Computed values

formula; symmetry; case; theory; remark; one-shot GW bandgap correction ΔEg on top of HSE06 [eV]
Sr2Bi2Se5; P-3m1, trigonal; -; derived from G₀W₀@HSE06; -; 0.27
Mg2ZnAs2; P3m1, trigonal; -; derived from G₀W₀@HSE06; -; 0.37
LaZrTa3O11; P6_322, hexagonal; start: HSE06; derived from G₀W₀@HSE06; -; 0.77
cubic pyrochlore calcium pyrotantalate; -; -; derived from G₀W₀@HSE06; -; 1.15
MgZn4S5; I-4; -; derived from G₀W₀@HSE06; -; 0.66
Li2B2Se5; C2/c, monoclinic; -; derived from G₀W₀@HSE06; -; 0.63
HgZn2Se3; Cc; -; derived from G₀W₀@HSE06; -; 0.37
ZnInAsSe; R3m, rhombohedral; -; derived from G₀W₀@HSE06; -; 0.36
PbPr2Si2S8; Cc; -; derived from G₀W₀@HSE06; 4f levels left out; 0.72
calcium tungstate; P2/c, monoclinic; -; derived from G₀W₀@HSE06; -; 1.03
In5P3S3; Cm, monoclinic; -; derived from G₀W₀@HSE06; -; 0.31
BeGeP2; I-42d, tetragonal; -; derived from G₀W₀@HSE06; -; 0.35